DFT results

cubic Sc2O3 (Ia-3), Mg on Sc's site next to interstitial H, charge 0, C1 symmetry
functional: r2SCAN
d(H–O) at the defect: 1.011 Å
d(H···O) from the defect H to the closest acceptor it faces: 1.606 Å
d(Mg–H) at the defect: 2.028 Å
total spin moment m$_{spin}$: 0 μ_B

rutile TiO2 (P42/mnm), Al on Ti's site next to interstitial H, charge 0, C1 symmetry
functional: PBEsol at r2SCAN's lattice
remark: the perfect host has unstable modes in r2SCAN
d(H–O) at the defect: 0.993 Å
d(H···O) from the defect H to the closest acceptor it faces: 2.093 Å
average distance between the defect Al atom and 6 neighboring O atoms: 1.926 Å

rhombohedral LaAlO$_3$ (R$\bar{3}$c), La-site Ca next to interstitial H (Ca$_{\mathrm{La}}$–H$_{\mathrm{i}}$), C1 geometry, q = 0
functional: PBEsol at r2SCAN's lattice
d(H–O) at the defect: 1.010 Å
d(H···O) from the defect H to the closest acceptor it faces: 1.678 Å

zircon-type ZrSiO$_4$, interstitial H (H$_{\mathrm{i}}$), C1 geometry, q = +1
functional: HSE06 at r2SCAN's lattice
d(H–O) at the defect: 0.991 Å
d(H···O) from the defect H to the closest acceptor it faces: 1.895 Å

MgO (Fm$\bar{3}$m), Mg-site Na next to interstitial H (Na$_{\mathrm{Mg}}$–H$_{\mathrm{i}}$), q = 0, point group Cs
functional: r2SCAN
d(H–O) at the defect: 0.965 Å
d(H···O) from the defect H to the closest acceptor it faces: 2.267 Å
d(Na–H) at the defect: 1.792 Å
total spin moment m$_{spin}$: 0 μ_B

α-quartz GeO2 (P3121), vacancy of Ge next to interstitial H, charge -3, C1 symmetry
functional: r2SCAN
length of the H–O bond at the defect center in a supercell of 72 lattice sites with single-k-point sampling: 1.051 Å
d(H···O) to the closest acceptor faced by the defect H (72-site supercell, 1 k-point): 1.482 Å
total spin moment m$_{spin}$: 0 μ_B

hexagonal La$_2$O$_3$ (P$\bar{3}$m1), missing La atom next to interstitial H (V$_{\mathrm{La}}$–H$_{\mathrm{i}}$), net charge -2, C1 with pseudo-Cs symmetry
functional: PBEsol at r2SCAN's lattice
d(H–O) at the defect: 0.978 Å